At the PET-OMat-S (machine-learned potential) level, Fe3 Ru1 Y2 (space group #194) shows an elastic modulus C44 of 36.77 GPa, a Hill-averaged Poisson ratio of 0.246, a vL (polycrystal) of 3.965 km s⁻¹, a transverse acoustic velocity vT in polycrystalline form of 2.302 km s⁻¹ and a Debye temperature derived from elastic moduli of 300.4 K.
At the PET-MAD-S 1.6 (machine-learned potential) level, Ba2 Ge1 Pd1 (space group #160) shows an elastic modulus C44 of 1.70 GPa and a Hill-averaged Poisson ratio of 0.336.
At the PET-OMAD-S (machine-learned potential) level, ordered Rb0.5K0.5MgBi (space group #99) shows an elastic modulus C44 of 8.86 GPa, a Hill-averaged Poisson ratio of 0.250, a vL (polycrystal) of 2.674 km s⁻¹, a transverse acoustic velocity vT in polycrystalline form of 1.544 km s⁻¹ and a Debye temperature derived from elastic moduli of 157.5 K.
According to PET-MAD-S 1.6 (machine-learned potential), Hf1 P2 Sr1 (space group #160) has an elastic modulus C44 of 48.55 GPa, a Hill-averaged Poisson ratio of 0.239, a vL (polycrystal) of 4.969 km s⁻¹, a transverse acoustic velocity vT in polycrystalline form of 2.909 km s⁻¹ and a Debye temperature derived from elastic moduli of 338.2 K.
At the r2SCAN level, chalcopyrite AgAlS2 shows an elastic modulus C44 of 24.09 GPa, a Hill-averaged Poisson ratio of 0.368, a vL (polycrystal) of 5.018 km s⁻¹, a transverse acoustic velocity vT in polycrystalline form of 2.294 km s⁻¹ and a Debye temperature derived from elastic moduli of 278.3 K.
At the HSE06 level, ordered Mg0.25Hg0.25Zn0.5Te (space group #82) shows an elastic modulus C44 of 25.02 GPa, a Hill-averaged Poisson ratio of 0.311, a vL (polycrystal) of 3.449 km s⁻¹, a transverse acoustic velocity vT in polycrystalline form of 1.807 km s⁻¹ and a Debye temperature derived from elastic moduli of 190.2 K.
At the MACE-MPA-0 (machine-learned potential) level, Co1 Ti4 (space group #87) shows an elastic modulus C44 of 35.19 GPa, a Hill-averaged Poisson ratio of 0.391, a vL (polycrystal) of 5.416 km s⁻¹, a transverse acoustic velocity vT in polycrystalline form of 2.290 km s⁻¹ and a Debye temperature derived from elastic moduli of 310.7 K.
According to PET-OMat-S (machine-learned potential), Au1 Mg3 Zn2 (space group #123) has an elastic modulus C44 of 42.01 GPa and a Hill-averaged Poisson ratio of 0.336.